Calculated properties

A Zn atom (with a share of the trapped electrons; neighbours O at 1.85 and 2.05 Å; nearest metal In at 2.53 Å; 2.18 Å from the defect) at an O vacancy (charge 0; the missing O was bonded to 1 In and 2 Zn; nearest metals In at 2.0 Å, Zn at 2.2 Å, Zn at 2.6 Å, Ga at 3.1 Å and Ga at 3.3 Å) in low-density a-InGaZnO$_4$ model with ρ = 4.75 g·cm⁻³ was studied in HSE06 on r²SCAN geometries (remark: such values missed their lab check; a learned potential made the glass; includes a lasting rearrangement of the glass; the sign means little, as η is near 1), where its nuclear quadrupole coupling constant C_Q of ⁶⁷Zn equals 47.2 MHz and its η$_Q$ equals 0.91.